Computed values

* the reaction H2O2* → 2 OH* on Mo(110) precovered with 8.9 Cl per nm², 1.12 nm² cell: harmonic transition-state theory on rev-vdW-DF2 (remark: this method missed its lab check on clean surfaces' barriers; the barrier may be too high, as the path starts above the reactants' lowest state; the layer rearranges into a higher form than its reference, and a lower one may exist; the saddle is mainly another motion than the bond's breaking) log10 of the probability of reaction per impinging gas molecule at 300 °C, provided the layer does not block it -9.6
* transfer of one hydrogen atom from HCOOH* to the surface, leaving COOH*, on Rh(111) initially covered with 1.9 Cp rings/nm², surface cell area 1.57 nm²: harmonic transition-state theory on rev-vdW-DF2 (remark: this method missed its lab check on clean surfaces' barriers; any barrier to entering the layer is left out) log10 of the probability of reaction per impinging gas molecule at 300 °C, provided the layer does not block it -1.4
* CH3CH2I* dissociation to CH3CHI* + H* on CH2CHCH2/Ir(111) with 2.9 CH2CHCH2 species/nm², surface cell area 1.03 nm²: harmonic transition-state theory on optB88-vdW//rev-vdW-DF2 (remark: the same calculation in rev-vdW-DF2 missed its lab check on clean surfaces' barriers; the layer rearranges into a higher form than its reference, and a lower one may exist; any barrier to entering the layer is left out) log10 of the probability of reaction per impinging gas molecule at 300 °C, provided the layer does not block it -6.7
* reaction Ru(CH2CHCH2)2(cod)* → Ru(CH2CHCH2)(cod)* + CH2CHCH2* on Ru(0001) precovered with 7.5 O per nm², 1.59 nm² cell, cod: 1,5-cyclooctadiene: harmonic transition-state theory on RPBE//rev-vdW-DF2 (remark: any barrier to entering the layer is left out; the saddle is mainly another motion than the bond's breaking; may be too fast, as any rise to the separated fragments isn't counted) log10 of the probability of reaction per impinging gas molecule at 300 °C, provided the layer does not block it -15.6